{"compound": "a-InGaZnO4 cooled at a rate of 3 × 10¹² K/s", "system": "O atom (bonded to 1 In, 1 Ga and 2 Zn; to 1 In, 1 Ga and 1 Zn without the defect; 2.53 Å from the defect) at interstitial H (charge -1; as a hydroxyl; nearest metals Zn at 2.3 Å, Zn at 2.5 Å, In at 2.6 Å, In at 2.6 Å and Ga at 3.0 Å)", "method": "r²SCAN", "remark": "such values missed their lab check; a learned potential made the glass; it may ionize in a larger cell; metals trap two of the electrons, and in HSE06 such forms are almost never as stable as charge +1", "¹⁷O C_Q [MHz]": -2.00, "η_Q": 0.62}
{"compound": "OH-terminated amorphous SiO2 (4.1 OH nm⁻²)", "system": "band of the torsion of OH bonded to Si (mixed with the motion of the slab's own bonds; rock of CH3 bonded to Si; the lower in wavenumber of 2 such; one mode per cell) at the reacting site after the step O-H* + SiMe2(NMe2)2 → O-SiMe(NMe2)2* + CH4, 1.5 nm² cell", "method": "r2SCAN+rVV10", "remark": "such values missed their lab check in r2SCAN+rVV10; one small patch, and a learned potential made the glass; the product may have lower forms; less sure, as it couples to atoms that were held", "harmonic normal-mode frequency [1/cm]": 789}